U₂MoWN₈ (I4/mmm)
functional: hybrid DFT (HSE06)
remark: doubtful: the cell and its end members may not have kept one structure
energy of mixing ΔE_mix (reference states: UWN₄ and UMoN₄, both in space group P4/mmm): 0.485 meV/atom